First-principles data

CrMn2C in Cmcm, (110) slab, film thickness 10.1 Å by PBEsol (remark: doubtful) => specific surface energy 3.97 J/m²
CoAu3Cu2Sn6 in C2/m, (100) slab, film thickness 6.5 Å by PET-OMat-S (machine-learned potential) => specific surface energy 0.73 J/m²
NaNdSe2 in R-3m, (11-20) slab, film thickness 6.3 Å by SevenNet-l3i5 (machine-learned potential) => specific surface energy 0.75 J/m²
Rh4Pt5 in I4/mmm, (100) slab, film thickness 8.2 Å by HSE06 (remark: doubtful: it includes the strain energy of another functional's geometry) => specific surface energy 2.19 J/m²
LaPdAuIn in R3m, (11-20) slab, film thickness 4.7 Å by PET-MAD-S 1.6 (machine-learned potential) => specific surface energy 1.02 J/m²
VPd in P4/nmm, (001) slab, film thickness 11.9 Å by HSE06 (remark: doubtful: it includes the strain energy of another functional's geometry) => specific surface energy 1.74 J/m²
LaFe2C2 in Fddd, (010) surface, 4.3 Å film by PBEsol => specific surface energy 1.54 J/m²
CoGa2Al6 in Immm, (110) slab, film thickness 13.5 Å by HSE06 (remark: doubtful: it includes the strain energy of another functional's geometry) => specific surface energy 1.00 J/m²
BaAg4As2 in P42/mnm, (001) slab, film thickness 4.3 Å by HSE06 (remark: doubtful: it includes the strain energy of another functional's geometry) => specific surface energy 0.49 J/m²
Sr2Ag2ZrS5 in C2/m, (010) slab, film thickness 7.7 Å by PET-MAD-S 1.6 (machine-learned potential) => specific surface energy 0.64 J/m²
TiTa6W5 in Immm, (001) slab, film thickness 20.5 Å by PET-OMat-S (machine-learned potential) => specific surface energy 2.68 J/m²
Ag2SiSe3 in Cmc21, (100) surface, 12.0 Å film by PET-OMAD-S (machine-learned potential) => specific surface energy 0.11 J/m²